Calculated properties

[WC] GaSe2Y (#166), (11-20) surface, 10.1 Å thick layer: CBM depth below vacuum = 3.33 eV
[r2SCAN+rVV10] ClOSc (#59), nanosheet, 1L: CBM depth below vacuum = 3.88 eV
[rev-vdW-DF2] TiCl2 (Fmm2), sheet, 4 layers: CBM depth below vacuum = 3.64 eV
[SCAN+rVV10] Ti2Se3 (R-3c), (10-11) surface, 10.3 Å film: CBM depth below vacuum = 5.05 eV
[r2SCAN+D3(BJ)-ATM] Be2P2Ra (#139), (100) surface, 9.4 Å thick layer: CBM depth below vacuum = 3.49 eV
[BLYP] Be2MgP2 (#164), (11-20) surface, 5.4 Å thick layer: CBM depth below vacuum = 4.17 eV
[HISS+SOC] HgS2Tl4 (#2), (100) surface, 11.6 Å thick layer: CBM depth below vacuum = 3.28 eV
[BEEF-vdW] Al4NP3 (R3m), (11-20) surface, 3.7 Å film: CBM depth below vacuum = 3.75 eV
[PBEsol] BeHgS4Zn2 (#160), (11-20) surface, 3.8 Å thick layer: CBM depth below vacuum = 3.74 eV
[rVV10] ScBi2SbTe6 (Pm), sheet, 1 layer (remark: doubtful): CBM depth below vacuum = 4.62 eV
[HSE06] GaIn5Sb6 (#5), (100) surface, 20.5 Å thick layer: CBM depth below vacuum = 4.00 eV
[r2SCAN+D4] Cu2O (Cmcm), (100) surface, 3.7 Å film: CBM depth below vacuum = 4.12 eV; vs experiment: Cu2O (cuprite, Pn-3m): electron affinity 3.1 eV (300 K, approximate value)
[r2SCAN+rVV10] α-cristobalite O2Si (#92), (001) surface, 8.8 Å thick layer: CBM depth below vacuum = 4.15 eV; vs experiment: O2Si (amorphous): electron affinity 0.9 eV (298 K)
[PBEsol] Pb3S2Se (#11), (100) surface, 14.6 Å thick layer: CBM depth below vacuum = 4.09 eV
[HSE06] CoLaO3 (#62), (001) surface, 8.1 Å thick layer (remark: doubtful): CBM depth below vacuum = 5.40 eV
[PBEsol] CaCu2GeSe4 (#121), (100) surface, 15.2 Å thick layer: CBM depth below vacuum = 4.07 eV
[HSE06] LaYO3 (P6/mmm), (10-11) surface, 4.0 Å film: CBM depth below vacuum = 1.10 eV
[r2SCAN] Cs2H2Pd (#58), (001) surface, 8.1 Å thick layer: CBM depth below vacuum = 1.08 eV
[HISS] ordered SnS1.5Se0.5, selenium-site antimony (Sb_Se) in a sheet, 1/6 substitution (remark: doubtful): CBM depth below vacuum = 5.73 eV
[HSE06] Bi2O6Sr (#193), (10-11) surface, 6.6 Å thick layer: CBM depth below vacuum = 5.39 eV
[HSEsol] In2Al3P5 (C2), (100) surface, 13.3 Å film: CBM depth below vacuum = 3.42 eV
[HISS+SOC] Ga2InP3 (#5), (100) surface, 5.9 Å thick layer: CBM depth below vacuum = 4.48 eV
[r2SCAN] F4LiLu (#88), (001) surface, 10.5 Å thick layer: CBM depth below vacuum = 1.60 eV
[PBEsol+D3(BJ)] SrIn2I4 (C2/m), (100) surface, 18.2 Å film: CBM depth below vacuum = 3.28 eV